A suspended (0001)-oriented film, 1.39 nm in thickness, of Ti (P6<sub>3</sub>/mmc, #194) (6 atomic layers, 300 K, current along [1-100]) was studied in RPBE on rescaled r2SCAN geometries (remark: not checked against measurements; functionals differ widely on its moments), where its ballistic conductance per unit width equals 11.3 G₀/nm, its ballistic conductance per unit cross-sectional area equals 0.622 ×10¹⁵ S/m², its conductance per unit cross section relative to bulk in the ballistic limit equals 1.03, its σ/σ<sub>bulk</sub> (same constant τ) equals 0.830 and its relative contribution of the majority spin channel to the total ballistic conductance equals 51 %.
Within hybrid DFT (HSE06), fluorine incorporated on the oxygen sublattice complexed with a magnesium monovacancy (F<sub>O</sub>–V<sub>Mg</sub>) in MgO (charge +1, spin 1, about Cs symmetry, nucleus: O with 6 Mg at 2.06 to 2.14 Å, 2.94 Å from the atom with the most spin, mean of 3 alike) (remark: HSE06, which gave the structure, may spread the hole too far) is found to have a ¹⁷O Fermi contact term of -1.02 MHz, an A<sub>dip</sub>(¹⁷O) (A∥ = A<sub>iso</sub> + 2A_dip) of -2.61 MHz, a ¹⁷O nuclear quadrupole coupling e²Qq/h of -0.73 MHz, a quadrupole asymmetry parameter of 0.54, a spin density integrated over the atom's Voronoi cell of 0.029 electrons and a s-orbital spin population in the atom's PAW sphere of 0.001 electrons.